Simulation summary

Compound & Symmetry & System & Theory & Remark & Result \\
\hline
Ni$_3$CrAs$_2$ & Ibam, no. 72 & - & GGA-PBEsol & - & ΔE$_f$ -0.19 eV per atom \\
Ni$_3$Pt$_5$Co$_2$ & C2/m, no. 12 & +1.6% (001) biaxial strain & PBEsol+DMFT & - & calculated E$_g$ 0.00 eV \\
PbRhHfLi & F$\bar{4}$3m, no. 216 & - & r²SCAN & doubtful & conduction-band effective mass 2.05 m₀ \\
Sr2MgO2I2 & C2/m & - & GGA-PBEsol & - & lowest optical phonon frequency at Γ (imaginary shown as negative) 51.95 cm-1; average electronic part of the relative permittivity 4.269; directionally averaged long-wavelength refractive index 2.066 \\
Mo$_3$Ti$_5$ & P4/mmm, no. 123 & uniaxially strained by -2.25% along [001] & PBEsol+DMFT & - & maximum dynamically screened moment of a d shell in the paramagnetic state 0.181 Bohr magnetons; largest equal-time local magnetic moment of any d shell 1.763 Bohr magnetons; QP mass enhancement 1.170 \\
CH$_6$BF$_4$N$_3$ & R3m, no. 160 & P = 1 GPa & HISS & doubtful & hole eff. mass (directional harmonic avg.) 3.445 m₀ \\
Al$_3$PdCo$_2$Zr$_3$ & P$\bar{6}$2m, no. 189 & - & PBEsol+DMFT & - & calculated E$_g$ 0.00 eV \\
Hf4GaS8 & F-43m & - & MS1 & - & mean atomic volume 21.8 Å3/atom \\
LiSeAsS & Cm, no. 8 & -1% (100) biaxial strain & HSE06 & - & lattice parameter a 5.432 angstrom; b lattice parameter 5.253 angstrom; lattice constant c 5.620 angstrom; crystallographic density D$_x$ 4.001 g/cm^3; average distance from each atom to its closest neighbor 2.358 angstrom; shortest S–neighbor distance in the first coordination shell 2.176 angstrom \\
Zn$_4$P$_6$N$_{12}$S & I$\bar{4}$3m, no. 217 & uniaxial [111] strain of -4.5%, laterally clamped & r²SCAN & - & average distance from each atom to its closest neighbor 1.703 angstrom; shortest P–neighbor distance in the first coordination shell 1.606 angstrom; maximum distance from P to its first-shell neighbors 1.620 angstrom \\
Mg$_7$Pt & Fm$\bar{3}$m, no. 225 & - & r²SCAN & - & density of states N(E) averaged over approximately E$_F$ ± 0.2 eV 0.347 states/eV per atom \\
YSc2In2N5 & R3m & +1.5% uniaxial strain along [0001] & r²SCAN & - & hole eff. mass (directional harmonic avg.) 0.434 m₀; strain energy per atom 2.838 meV atom⁻¹; uniaxial stress σ (positive in tension) 5.101 GPa \\
BiY2FeO6 & R3 & - & r2SCANh & not the ground state & calculated E$_g$ 2.43 eV \\
WV3S4Se2Te2 & P3m1 & on the lattice of WMo3S4Se2Te2 & rev-vdW-DF2 & - & magnetic moment 0.21 μB per atom \\
Sn$_6$AgCu & R$\bar{3}$, no. 148 & - & SevenNet-l3i5 (machine-learned potential) & - & Voigt–Reuss–Hill shear modulus 5.86 GPa; Young's modulus E in the Hill approximation 16.91 GPa; C11 65.66 GPa; C12 54.29 GPa; C13 44.62 GPa; C33 49.81 GPa \\
Ca2Ag5Al2 & P4/mmm & - & HSE06 & doubtful: it includes the strain energy of another functional's geometry & ΔE$_f$ -0.19 eV per atom \\